Calculated properties

With r²SCAN, we obtain for ScAg2 (space group Cmcm) a CIELAB lightness L* of 74, an a* of 5, a yellowness (b*) of 3 and a chroma C* of 6.
Calculations on Mg3InGa (space group P2_1/m) with r²SCAN yield a minimum magnesium–gallium bond distance d_min of 2.93 Å and a minimum magnesium–indium bond distance d_min of 3.00 Å.